Calculated properties

| Formula | Space group | Case | Method | γ_surf [J/m^2] |
|---|---|---|---|---|
| orthorhombic LiCN (lithium cyanide) | Pnma | (010) slab | r2SCAN meta-GGA | 0.2 |
| Nb3V5 | Cmmm | (001) surface | r2SCAN meta-GGA | 2.1 |
| CaPd2Si | Pnma | (011) surface | r2SCAN meta-GGA | 1.2 |
| RbBiCdTe3 | Cmcm | (130) surface | r2SCAN+rVV10 | 0.3 |